First-principles data

crystal & symmetry & system & method & remark & surface energy σ [J/m²] \\
\hline
Pt2Ga3Ge & Pn-3m & (111) surface & r²SCAN & - & 0.92 \\
HfNbMoN$_3$ & R3 & (11$\bar{2}$0) slab & r²SCAN & - & 2.78 \\
Bi$_3$IrO$_6$ & Ia$\bar{3}$ & (211) slab & r²SCAN & perhaps lowered by a distortion & 0.26 \\
aktashite (Cu$_6$Hg$_3$As$_4$S$_{12}$) & - & (11$\bar{2}$0) slab & r²SCAN & - & 0.36 \\
Ca$_9$Sc$_2$O$_{12}$ & P$\bar{3}$m1 & (0001) slab & r²SCAN & - & 1.60 \\
Ir$_2$(SO$_4$)$_3$ & P2$_1$/c & (001) slab & r²SCAN & - & 0.69 \\
Sr$_{12}$Ga$_8$Al$_6$O$_{32}$Te & I$\bar{4}$ & (110) slab & r²SCAN & may be polar & 1.07 \\
Hf$_3$N & R$\bar{3}$m & (0001) slab & r²SCAN & - & 2.08 \\